First-principles data

compound	space group	theory	remark	result
CaP<sub>4</sub>	P2<sub>1</sub>/c	OFR2	-	hole mass (harmonic mean over directions) 0.604 m_e
Nb<sub>2</sub>NaLiO<sub>6</sub>	Pmm2	DFT (LDA)	doubtful	hole mass (harmonic mean over directions) 1.721 m_e
Mg<sub>3</sub>GeS<sub>4</sub>	I-42m	DFT (PBEsol)	-	hole mass (harmonic mean over directions) 0.871 m_e
TaAlMg<sub>2</sub>O<sub>6</sub>	Fm-3m	DFT (PBEsol)	doubtful	hole mass (harmonic mean over directions) 1.399 m_e
Al<sub>2</sub>GaScN<sub>4</sub>	P4mm	DFT (PBEsol)	-	hole mass (harmonic mean over directions) 0.295 m_e; shear modulus (Hill average) 171.0 GPa; Young's modulus (Hill average) 411.1 GPa; elastic constant C11 486.4 GPa; elastic constant C12 44.66 GPa
Bi<sub>3</sub>Sr<sub>6</sub>I<sub>2</sub>Br	C2/m	WC	-	hole mass (harmonic mean over directions) 0.314 m_e; highest zone-centre vibration of the computed cell 138.0 cm⁻¹
Sr<sub>6</sub>S<sub>5</sub>Te	C2/m	DFT (r2SCAN)	-	hole mass (harmonic mean over directions) 0.564 m_e
SnGeO3	R3	HLE16	-	hole mass (harmonic mean over directions) 0.946 m_e
La5AgS8	F-43m	DFT (PBEsol)	-	hole mass (harmonic mean over directions) 2.168 m_e; shear modulus (Hill average) 11.95 GPa; Young's modulus (Hill average) 33.34 GPa; elastic constant C11 64.50 GPa; elastic constant C12 47.38 GPa
B<sub>4</sub>P<sub>2</sub>AsSb	Amm2	DFT (r2SCAN)	-	hole mass (harmonic mean over directions) 0.244 m_e
In<sub>2</sub>HgTeSe<sub>3</sub>	Cm	DFT (PBEsol)	doubtful	hole mass (harmonic mean over directions) 0.156 m_e
CsSbTe<sub>2</sub>	R3m	OFR2	doubtful	hole mass (harmonic mean over directions) 1.415 m_e
TlIn4IBr4	Imm2	hybrid DFT (HSE06)	doubtful	hole mass (harmonic mean over directions) 0.335 m_e
Al7P4Sb3	R3	r2SCAN+SOC	-	hole mass (harmonic mean over directions) 0.327 m_e
Zn<sub>3</sub>PbSSe<sub>3</sub>	Pmm2	OFR2	doubtful	hole mass (harmonic mean over directions) 0.485 m_e
BaTiN2	P4/nmm	DFT (PBEsol)	doubtful	hole mass (harmonic mean over directions) 0.869 m_e
InNaS<sub>2</sub>	P3m1	hybrid DFT (HSE06)	doubtful	hole mass (harmonic mean over directions) 0.697 m_e
Na<sub>2</sub>LiRbSeS	Imm2	r2SCAN+SOC	-	hole mass (harmonic mean over directions) 0.930 m_e
In<sub>2</sub>ScAg<sub>3</sub>Te<sub>6</sub>	C2	r2SCAN+D3(BJ)	-	hole mass (harmonic mean over directions) 0.455 m_e
Cd<sub>2</sub>Mg<sub>2</sub>SeS<sub>3</sub>	P1	PBEsol+D3(BJ)	-	hole mass (harmonic mean over directions) 0.577 m_e
PbSrNa<sub>2</sub>Cl<sub>6</sub>	R3	DFT (PBEsol)	doubtful	hole mass (harmonic mean over directions) 8.005 m_e
Sr2HfZrO6	I4/m	mBEEF	-	hole mass (harmonic mean over directions) 2.236 m_e
Au<sub>3</sub>AgLi<sub>4</sub>Te<sub>4</sub>	C2/m	DFT (r2SCAN)	doubtful: it relaxed to a cell whose proportions differ from the given one's by over 8%	hole mass (harmonic mean over directions) 0.538 m_e
Zn<sub>4</sub>BeMgSe<sub>6</sub>	P3m1	DFT (PBEsol)	-	hole mass (harmonic mean over directions) 0.325 m_e; shear modulus (Hill average) 26.65 GPa; Young's modulus (Hill average) 70.09 GPa; elastic constant C11 103.8 GPa; elastic constant C12 44.20 GPa
KRhTe2	P-3m1	DFT (PBEsol)	-	hole mass (harmonic mean over directions) 0.604 m_e; shear modulus (Hill average) 25.47 GPa; Young's modulus (Hill average) 64.51 GPa; elastic constant C11 96.86 GPa; elastic constant C12 33.76 GPa
HfSe<sub>2</sub>Cl<sub>2</sub>	P-1	r2SCAN+D3(BJ)	doubtful	hole mass (harmonic mean over directions) 2.364 m_e
GaInSSe	R3m	rev-vdW-DF2	-	hole mass (harmonic mean over directions) 0.278 m_e; shear modulus (Hill average) 17.28 GPa; Young's modulus (Hill average) 43.08 GPa; elastic constant C11 77.09 GPa; elastic constant C12 21.96 GPa
Sn<sub>2</sub>HfS<sub>6</sub>	R-3	vdW-DF	-	hole mass (harmonic mean over directions) 0.721 m_e; shear modulus (Hill average) 15.67 GPa; Young's modulus (Hill average) 39.22 GPa; elastic constant C11 99.13 GPa; elastic constant C12 29.08 GPa
RbBaSbCl6	P312	DFT (PBEsol)	-	hole mass (harmonic mean over directions) 2.681 m_e; shear modulus (Hill average) 4.12 GPa; Young's modulus (Hill average) 10.99 GPa; elastic constant C11 24.18 GPa; elastic constant C12 16.01 GPa
ZrLi<sub>2</sub>KCsS<sub>4</sub>	P2	DFT (PBEsol)	-	hole mass (harmonic mean over directions) 1.247 m_e
CaPdP2O6	R3	DFT (r2SCAN)	doubtful	hole mass (harmonic mean over directions) 3.440 m_e
Mg2Cd4SeSTe4	Cm	optB86b-vdW	-	hole mass (harmonic mean over directions) 0.215 m_e